Calculated properties

compound & space group & functional & result \\
\hline
Ti5CO2N2 & R-3m & r2SCAN & avg. Bader charge (Ti) 1.75 e; avg. Bader charge (C) -2.03 e; avg. Bader charge (O) -1.48 e; avg. Bader charge (N) -1.88 e \\
Tl$_3$AcSc$_2$Se$_6$ & C2/m & r2SCAN+rVV10 & NN Sc–Se separation 2.73 Å; NN Ac–Se separation 3.04 Å; NN Tl–Se separation 3.15 Å \\
LaTiNbO6 & Pna21 & r2SCAN & principal EFG component V$_{zz}$ at the La site 16.0 ×10²¹ V/m²; EFG asymmetry parameter η at the La site 0.07; magnitude of the La quadrupole coupling constant 79.6 MHz; highest zero-field quadrupole resonance frequency of the La nuclei 17.1 MHz; principal EFG component V$_{zz}$ at the Ti site 1.93 ×10²¹ V/m²; EFG asymmetry parameter η at the Ti site 0.72 \\
Ba$_2$HfZrN$_4$ & P4mm & r2SCAN+SOC & hole-band spin splitting 0.00 meV; spin splitting of the conduction band 0.00 meV \\
RbPaOS$_2$ & P2$_1$/m & r2SCAN+rVV10 & principal EFG component V$_{zz}$ at the Rb site 3.05 ×10²¹ V/m²; EFG asymmetry parameter η at the Rb site 0.31; magnitude of the Rb quadrupole coupling constant 9.86 MHz; highest zero-field quadrupole resonance frequency of the Rb nuclei 5.01 MHz; principal EFG component V$_{zz}$ at the Pa site -16.3 ×10²¹ V/m²; EFG asymmetry parameter η at the Pa site 0.77 \\
Cs$_2$MnTaS$_4$ & Fddd & r2SCAN+rVV10 shifted to the HSE06 gap & a-axis refractive index at 589 nm 1.86; refractive index along the b axis at 589 nm 2.26; n (E ∥ c, λ = 589 nm) 2.13 \\
boron trifluoride & P2$_1$/c & r2SCAN+rVV10 & avg. Bader charge (B) 2.51 e; avg. Bader charge (F) -0.84 e \\
ThCN & C2/m & r2SCAN & 2p orbital population per N atom (occupied states) 3.8; centre of gravity of the occupied N 2p states with respect to the top of the valence band -1.82 eV \\